When Al4Te4BrClI2 (space group P1, #1) is calculated with rVV10, the lowest optical phonon at the zone centre (negative if imaginary) is 23.08 cm⁻¹. When Ruddlesden-Popper barium orthostannate (space group I4/mmm, #139) is calculated with rigid-ion Morse (force field), the lowest optical phonon at the zone centre (negative if imaginary) is 86.60 cm⁻¹. When ordered BeTe0.75Se0.25 (space group Amm2, #38) ((010) biaxial strain, ε∥ = +3%, ε⊥ = 0) is calculated with PBEsol, the lowest optical phonon at the zone centre (negative if imaginary) is 34.57 cm⁻¹. We ran r2SCAN+D3(BJ)-ATM on hexagonal lithium peroxide and found that its lowest optical phonon at the zone centre (negative if imaginary) is 141.1 cm⁻¹, its mean electronic relative permittivity is 2.890, its long-wavelength refractive index (mean over directions) is 1.700 and its birefringence (extraordinary less ordinary index) is 0.310. We ran PBEsol on wurtzite aluminum arsenide (space group P63mc, #186) (under an applied pressure of 4 GPa) and found that its lowest optical phonon at the zone centre (negative if imaginary) is 59.70 cm⁻¹, its mean lattice thermal conductivity at 300 K is 51.95 W/(m K), its lattice thermal conductivity across the c axis at 300 K is 50.78 W/(m K), its lattice thermal conductivity along the c axis at 300 K is 54.28 W/(m K) and its mean lattice thermal conductivity at 300 K with a single isotope of each element is 51.95 W/(m K). When AlAs (F-43m) at ambient pressure is measured, the thermal conductivity is 0.91 W/(cm K). When AlAs (sphalerite, F-43m) at ambient pressure is measured, the thermal conductivity is 84 W/(m K) (300 K). When AlAs (zincblende, F-43m) at ambient pressure is measured, the thermal conductivity is 0.8 W/(cm K). When PdKCsCl4 (space group Pmmm, #47) ((001) biaxial strain, ε = +3%) is calculated with PBEsol, the lowest optical phonon at the zone centre (negative if imaginary) is 56.41 cm⁻¹, the mean electronic relative permittivity is 2.683 and the long-wavelength refractive index (mean over directions) is 1.638. When CuLi4NCl2 (space group Immm, #71) is calculated with PBEsol, the lowest optical phonon at the zone centre (negative if imaginary) is 105.3 cm⁻¹. When CrHf2N3 (space group Immm, #71) is calculated with r2SCAN, the lowest optical phonon at the zone centre (negative if imaginary) is 132.6 cm⁻¹. We ran PBEsol on AlInN2 (space group P-4m2) and found that its lowest optical phonon at the zone centre (negative if imaginary) is 200.7 cm⁻¹. We ran HSE06+D3(BJ) on monoclinic silicon arsenide and found that its lowest optical phonon at the zone centre (negative if imaginary) is 70.88 cm⁻¹. We ran rVV10 on WTiS2Te2 (space group P3m1, #156) and found that its lowest optical phonon at the zone centre (negative if imaginary) is 21.57 cm⁻¹. When rhombohedral potassium iodate is calculated with r2SCAN, the lowest optical phonon at the zone centre (negative if imaginary) is 86.01 cm⁻¹. We ran PET-OMat-S (machine-learned potential) on ordered Mg0.5Hg0.5Te (space group I-42d, #122) and found that its lowest optical phonon at the zone centre (negative if imaginary) is 26.75 cm⁻¹, its mean lattice thermal conductivity at 300 K is 1.106 W/(m K), its lattice thermal conductivity across the c axis at 300 K is 1.135 W/(m K), its lattice thermal conductivity along the c axis at 300 K is 1.047 W/(m K) and its mean lattice thermal conductivity at 300 K with a single isotope of each element is 1.114 W/(m K). We ran revPBE0 on CdZn3S3Te (space group Cm) (+1.5% uniaxial strain along [100]) and found that its lowest optical phonon at the zone centre (negative if imaginary) is 38.68 cm⁻¹. We ran PBEsol on tetragonal platinum monosulfide (uniaxial strain ε = -0.5% along [100]) and found that its lowest optical phonon at the zone centre (negative if imaginary) is 107.5 cm⁻¹. When Au2Ba (space group P6/mmm, #191) is calculated with PBEsol, the lowest optical phonon at the zone centre (negative if imaginary) is 48.97 cm⁻¹.